Crystal & System & Theory & Remark & ΔE_seg for the lowest-energy segregation site, bulk CoSi₂ substitutional reference (negative = attractive) [eV] \\
\hline
Al substituting for Si at the symmetric Σ3 [11̄0] tilt grain boundary with (112) boundary plane in fluorite CoSi₂ & Γ = 1/1.04 atoms/nm² & r2SCAN & not checked against measurements & -0.58 \\
S substituting for Co at the coincidence interface of Si-terminated CoSi2(111) with Ta-terminated WC-type TaN(0001) & one solute atom per 0.86 nm², matched at 7:12 surface cells, rotated by 10.9°, TaN strained by -2.2% and -2.2% & PBEsol & not checked against measurements; an idealized interface, with no sites tried inside the TaN & -0.19 \\